DFT results

bare (100)-oriented copper surface, ordered monolayer of the carboxylic acid C13H10O2 (R-COOH → RCOO* + ½ H2, R = biphenyl-4-yl), molecular coverage 4.51 nm⁻², 2 per periodic cell / optB88-vdW on rev-vdW-DF2 geometries (remark: this kind of calculation missed its lab check; such changes were mostly too negative; noisy by about 0.05 eV) / work-function modification Δϕ due to the coating -1.38 eV
bare Au(111), ordered monolayer of the amine C8H19N (R-NH2 → RNH2*, R = octyl), 5.49 molecules per nm², 2 per cell / rev-vdW-DF2 (remark: this kind of calculation missed its lab check; such changes were mostly too negative; without the herringbone reconstruction; not every molecule is bonded to the surface) / work-function modification Δϕ due to the coating -2.13 eV
hydroxylated α-Al₂O₃(11̄02) surface, 4.1 terminal OH groups and 4.1 bridging OH groups per nm², ordered monolayer of the silanetriol C6H8O3Si (O-H* + R-Si(OH)3 → O-Si(OH)2R* + H2O, R = phenyl), molecular coverage 4.11 nm⁻², 2 per periodic cell / optB88-vdW on rev-vdW-DF2 geometries (remark: this kind of calculation missed its lab check; such changes were mostly too negative; the silanes aren't cross-linked; protons moved, so the layer isn't quite the equation's product) / ΔΦ (vacuum level shift, no band bending) -0.16 eV
bare tetragonal SrTiO3(001), TiO2-ended, ordered monolayer of the sulfonic acid C12H26O3S (R-SO3H → RSO3* + H*, R = dodecyl, H* on a surface anion), molecular coverage 4.95 nm⁻², 3 per periodic cell / optB88-vdW on rev-vdW-DF2 geometries (remark: this kind of calculation missed its lab check; such changes were mostly too negative) / ΔΦ (vacuum level shift, no band bending) -0.21 eV
pristine AlN(101̄0), ordered monolayer of the carboxylic acid C13H10O2 (R-COOH → RCOO* + H*, R = biphenyl-4-yl, H* on a surface anion), molecular coverage 2.59 nm⁻², 2 per periodic cell / BEEF-vdW on rev-vdW-DF2 geometries (remark: this kind of calculation missed its lab check; such changes were mostly too negative) / ΔΦ (vacuum level shift, no band bending) -1.41 eV
bare (111)-oriented iridium surface, ordered monolayer of the phosphonic acid C18H39O3P (R-PO(OH)2 → RPO3H* + ½ H2, R = octadecyl), molecular coverage 3.93 nm⁻², 1 per periodic cell / r2SCAN+rVV10 on rev-vdW-DF2 geometries (remark: this kind of calculation missed its lab check; such changes were mostly too negative) / work-function modification Δϕ due to the coating -2.09 eV
bare (110)-oriented niobium surface, ordered monolayer of the phosphonic acid C6H7O3P (R-PO(OH)2 → RPO3H* + ½ H2, R = phenyl), molecular coverage 5.21 nm⁻², 2 per periodic cell / BEEF-vdW on rev-vdW-DF2 geometries (remark: this kind of calculation missed its lab check; such changes were mostly too negative; a packing that reacted further is lower, so the layer may not last) / work-function modification Δϕ due to the coating -2.54 eV
bare (111)-oriented aluminum surface, ordered monolayer of the phosphonic acid C12H27O3P (R-PO(OH)2 → RPO3* + H2, R = dodecyl), molecular coverage 3.63 nm⁻², 1 per periodic cell / rev-vdW-DF2 (remark: this kind of calculation missed its lab check; such changes were mostly too negative; a thicker slab binds a little more weakly) / work-function modification Δϕ due to the coating -1.17 eV